Calculated properties

formula  symmetry  functional  total magnetic moment per atom [Bohr magnetons per atom]  measured
Cu3Au-type Pt₃Mn  -  r2SCAN meta-GGA  1.14  saturation moment per atom 1.01 μB (Cu3Au type, 0 K, ordered state)
BaZn2O3  Cmc21  r2SCAN+rVV10  0.00  -